First-principles data

r2SCAN meta-GGA predicts that Ba5Os2O9Br2 (P63/mmc) has a volume per atom of 21.4 A^3/atom.